zinc-blende InSb (F-43m), Br on Sb's site by r²SCAN+rVV10 -> bromine Bader net charge at a total defect charge of +2 -0.63 e
wurtzite beryllia, Br(O) by DFT (r2SCAN) (remark: may be far off, from a poor partition) -> bromine Bader net charge at a total defect charge of +1 -0.86 e, bromine Bader net charge at a total defect charge of 0 -0.87 e, bromine Bader net charge at a total defect charge of -1 -0.88 e